Simulation summary

Task: estimate the CHGNet 0.3.0+D3(BJ) (machine-learned potential) result for CH<sub>7</sub>F<sub>5</sub>N<sub>6</sub>O<sub>2</sub>S [P-1, no. 2] (pressure: 1 GPa) (remark: doubtful: it relaxed to a cell whose proportions differ from the given one's by over 8%; without LO-TO splitting).
Answer: highest-frequency Γ mode without LO–TO splitting 3538 cm^-1

Task: estimate the MEAM (force field) result for FeCo<sub>15</sub>Ni<sub>4</sub> intermetallic [P4/mmm, no. 123] (remark: without LO-TO splitting).
Answer: highest-frequency Γ mode without LO–TO splitting 288 cm^-1